DFT results

## gallium aluminum phosphide (Ga2AlP3) (I-4m2), under biaxial strain of +1.5% in the (001) plane, other dimensions fixed
r²SCAN results
average nearest-neighbor distance ⟨dNN⟩: 2.385 angstrom
smallest first-neighbour distance of phosphorus: 2.385 angstrom
longest P–neighbour distance in the first coordination sphere: 2.389 angstrom

## ordered Mg0.4Cd0.6Se (R-3m), [1-100]–[11-20] shear strain: +3.6%
HSE06 results
average nearest-neighbor distance ⟨dNN⟩: 2.758 angstrom
smallest first-neighbour distance of selenium: 2.726 angstrom
longest Se–neighbour distance in the first coordination sphere: 2.863 angstrom

## ordered Sn0.9Si0.1 (I-4)
r²SCAN results
average nearest-neighbor distance ⟨dNN⟩: 2.727 angstrom
unit cell dimension a: 10.20 angstrom
c lattice constant: 6.454 angstrom
average distance from Sn to its 4 nearest neighbors: 2.815 angstrom

## AuGaSe2 (R-3m), on the lattice of AuAlSe2
HSE06 results
average nearest-neighbor distance ⟨dNN⟩: 2.437 angstrom
mean distance d_avg of the 6 nearest atoms from the Ga site: 2.558 angstrom

## Ni2BiPO7 (Cm), keeping the Ni2VPO7 lattice
HSE06 results
average nearest-neighbor distance ⟨dNN⟩: 1.742 angstrom
mean distance d_avg of the 4 nearest atoms from the Bi site: 1.952 angstrom

## potassium sodium copper selenide (KNaCu2Se2) (P-3m1), under biaxial strain of -3% in the (0001) plane, other dimensions fixed
HSE06 results
average nearest-neighbor distance ⟨dNN⟩: 2.628 angstrom
smallest first-neighbour distance of sodium: 3.065 angstrom
longest Na–neighbour distance in the first coordination sphere: 3.106 angstrom

## CaLa2GeO (P4/mmm), keeping the CaLa2SnO lattice
r²SCAN results
average nearest-neighbor distance ⟨dNN⟩: 2.682 angstrom
mean distance d_avg of the 12 nearest atoms from the Ge site: 3.535 angstrom

## gadolinium gold fluoride (GdAuF6) (R-3)
PBEsol results
average nearest-neighbor distance ⟨dNN⟩: 2.119 angstrom

## TaNbCN (P-3m1), keeping the TaMoCN lattice
r²SCAN results
average nearest-neighbor distance ⟨dNN⟩: 2.204 angstrom
mean distance d_avg of the 6 nearest atoms from the Nb site: 2.243 angstrom

## Ba-Zn-Ga-Al compound BaZnGa2Al (I-4m2), uniaxial strain ∥ [001]: +2%, transverse dimensions constant
r²SCAN results
average nearest-neighbor distance ⟨dNN⟩: 2.824 angstrom
smallest first-neighbour distance of aluminum: 2.672 angstrom
longest Al–neighbour distance in the first coordination sphere: 2.672 angstrom

## rubidium lithium yttrium chloride (RbLi2YCl6) (R-3), [0001]–[1-100] shear strain: +5.4%
HSE06 results
average nearest-neighbor distance ⟨dNN⟩: 2.613 angstrom
smallest first-neighbour distance of chlorine: 2.528 angstrom
longest Cl–neighbour distance in the first coordination sphere: 2.723 angstrom

## barium calcium vanadium oxide (Ba2CaV2O8) (R-3m), keeping the Ba2SrV2O8 lattice
HSE06 results
average nearest-neighbor distance ⟨dNN⟩: 1.884 angstrom
mean distance d_avg of the 6 nearest atoms from the Ca site: 2.595 angstrom

## beta-cristobalite SiO2 (I-42d), [110]–[001] shear strain: +3.6%
r²SCAN results
average nearest-neighbor distance ⟨dNN⟩: 1.612 angstrom
smallest first-neighbour distance of oxygen: 1.612 angstrom
longest O–neighbour distance in the first coordination sphere: 1.614 angstrom

## ruthenium arsenide (Ru3As2) (P-3m1), keeping the Ru3P2 lattice
r²SCAN results
average nearest-neighbor distance ⟨dNN⟩: 2.334 angstrom
mean distance d_avg of the 7 nearest atoms from the As site: 2.401 angstrom

## SrNbNO2 (P4mm), keeping the BaNbNO2 lattice
r²SCAN results
average nearest-neighbor distance ⟨dNN⟩: 2.078 angstrom
mean distance d_avg of the 12 nearest atoms from the Sr site: 2.992 angstrom

## 1T-SnSe2 (P-3m1), +4.5% shear strain between [11-20] and [1-100]
HSE06+D3 results
average nearest-neighbor distance ⟨dNN⟩: 2.667 angstrom
smallest first-neighbour distance of tin: 2.667 angstrom
longest Sn–neighbour distance in the first coordination sphere: 2.732 angstrom

## Cd-La-Y-Al compound CdLaYAl (F-43m), keeping the MgLaYAl lattice
r²SCAN results
average nearest-neighbor distance ⟨dNN⟩: 3.277 angstrom
mean distance d_avg of the 8 nearest atoms from the Cd site: 3.277 angstrom

## Pd-Zn compound Pd3Zn (Pmmm)
r²SCAN results
average nearest-neighbor distance ⟨dNN⟩: 2.696 angstrom
unit cell dimension a: 2.798 angstrom
lattice parameter b: 3.694 angstrom
c lattice constant: 5.622 angstrom
mean distance d_avg of the 12 nearest atoms from the Pd site: 2.748 angstrom

## strontium yttrium oxide (SrY2O4) (Fd-3m), keeping the SrIn2O4 lattice
r²SCAN results
average nearest-neighbor distance ⟨dNN⟩: 2.241 angstrom
mean distance d_avg of the 6 nearest atoms from the Y site: 2.230 angstrom

## BaSrCaWO6 (F-43m), on the lattice of BaSrCaSeO6
HSE06 results
average nearest-neighbor distance ⟨dNN⟩: 2.111 angstrom
mean distance d_avg of the 6 nearest atoms from the W site: 1.887 angstrom

## W-Mn-Ni-Al compound WMnNiAl (F-43m), [001]–[110] shear strain: +4.5%
r²SCAN results
average nearest-neighbor distance ⟨dNN⟩: 2.468 angstrom
smallest first-neighbour distance of nickel: 2.464 angstrom
longest Ni–neighbour distance in the first coordination sphere: 2.618 angstrom

## KAs4O6Br (P6/mmm), keeping the KAs4O6Cl lattice
r²SCAN results
average nearest-neighbor distance ⟨dNN⟩: 2.060 angstrom
mean distance d_avg of the 24 nearest atoms from the Br site: 3.714 angstrom

## CaSi2O5 (C2/c), on the lattice of CaGe2O5
r²SCAN results
average nearest-neighbor distance ⟨dNN⟩: 1.784 angstrom
avg. 1NN shell distance (Si site): 1.790 angstrom

## CGe2Si5 (I-42m), [110]–[001] shear strain: +2.25%
HSE06 results
average nearest-neighbor distance ⟨dNN⟩: 2.101 angstrom
smallest first-neighbour distance of carbon: 1.939 angstrom
longest C–neighbour distance in the first coordination sphere: 1.957 angstrom